DFT results

## β-Si3N4(0001) with 6.0 OH and 6.0 NH per nm², bis(ethylbenzene)molybdenum adsorbed, 1.50 nm² cell
transition-state theory on rev-vdW-DF2//r2SCAN+rVV10 results
remark: not checked against measurements; the slab has a lower form
Arrhenius E_des for intact molecular desorption at 250 °C: 0.67 eV
log10 k_des (k_des in s⁻¹) for desorption of the intact molecule at 150 °C: 10.2
log10 k_des (k_des in s⁻¹) for desorption of the intact molecule at 250 °C: 11.7
log10 k_des (k_des in s⁻¹) for desorption of the intact molecule at 350 °C: 12.7